First-principles data

Q: What does PBE give for V5Si3B [P63/mcm]?
A: The volume is 12.1 A^3/atom.

Task: estimate the r²SCAN result for NiSe [P63/mmc].
Answer: volume 16.2 A^3/atom